DFT results

rev-vdW-DF2 run on ScTeBr (space group Pmmn) finished: D_calc = 4.64 g/cc, energy relative to competing phases = 23 meV atom⁻¹
r2SCAN+rVV10 run on (101) Ag₃GeTe₄ surface (space group I4̄2m) finished: surface formation energy = 0.4 J/m2
hybrid DFT (HSE06) run on orthorhombic lead zirconate finished: calculated direct band gap = 3.93 eV, calculated Eg^SOC = 3.64 eV, D_calc = 8.03 g/cc, energy relative to competing phases = 44 meV atom⁻¹; vs measured: density 8.3 g/cm³
r2SCAN+DMFT at 600 K with a fixed double counting, paramagnetic run on TiAuAl (space group P6₃/mmc), double counting: fixed, kelvin: 600 finished: paramagnetic DMFT band gap = 0.0 eV, ratio of the DMFT effective mass to the band mass = 1.36, γ_DMFT per f.u. = 11.9 mJ/(mol K²), maximum persistent local moment μ_loc (one Cartesian component, paramagnetic DMFT) = 0.40 μ_B, maximum instantaneous local moment along a single axis (DMFT) = 1.67 μ_B
DD-RSH-CAM with spin-orbit coupling run on CdInSbTe (space group R3m) finished: calculated band gap Eg = 0.7 eV
DFT (r2SCAN) run on SrCu₃Si₂ (space group C2/m) finished: volume per atom = 17 Å^3/atom
r2SCAN, from the Fermi surface run on TaNi₉Sb₂ (space group P4/mmm) finished: average plasma frequency = 2.33 eV
DFT (r2SCAN) run on La2Al3Si (space group P6/mmm) finished: bulk elastic modulus = 72 GPa
DFT (r2SCAN) run on Nb₂MnFe₃ (space group P6₃/mmc) finished: magnetic moment per atom = 0.4 μB per atom
DFT (r2SCAN) run on ScTi₂PtN (space group Cmcm) finished: mean specific surface energy of the Wulff polyhedron = 1.86 J/m2, percentage of total facet area from the dominant form in the equilibrium morphology = 36 %, ECS flatness = 1.084, elongation of the crystal's equilibrium form = 1.01, Wulff shape sphericity Ψ = 0.94, formation energy ΔEf for a 5 nm crystallite = -1.076 eV/atom
DFT (r2SCAN) run on PrRhIn (space group P-62m), (10-11) surface finished: surface formation energy = 1.2 J/m2
r2SCAN+rVV10 run on TiTe₅ (space group Cmcm) finished: elongation of the crystal's equilibrium form = 1.31, ECS flatness = 2.24, percentage of total facet area from the dominant form in the equilibrium morphology = 44 %, mean specific surface energy of the Wulff polyhedron = 0.27 J/m2, formation energy ΔEf for a 5 nm crystallite = -0.330 eV/atom, Wulff shape sphericity Ψ = 0.80
DFT (r2SCAN) run on Zr₅Ga₂C₃ (space group R3̄m) finished: volume per atom = 16 Å^3/atom
DFT (r2SCAN) run on LiGaO2 (space group Pna21) finished: bulk elastic modulus = 95 GPa
DFT (r2SCAN) run on SnGeO4 (space group Cmmm), (100) surface finished: valence band maximum below the vacuum level = 7.6 eV
DFT (r2SCAN) run on Ta3W (space group Immm), dilute Cr solute finished: Cr solution enthalpy = 0.47 eV, enthalpy of solution of Cr at saturation = 0.47 eV, lattice volume change per dissolved chromium atom = -3.8 Å³, E_bind(Cr–vac) = 0.16 eV